Calculations on LaBiFe2O6 (No. 146) (-1% biaxial strain in the (0001) plane) with DFT (LDA) yield a net moment of 0.0 μB/atom.

Calculations on Sr2RuHfO6 (No. 123) with TPSS yield a net moment of 0.2 μB/atom.